Simulation summary

With Stillinger-Weber (force field), we obtain for Cd2STe (P-4m2) (+3.6% [100] uniaxial strain) a volume of 29.6 A^3/atom.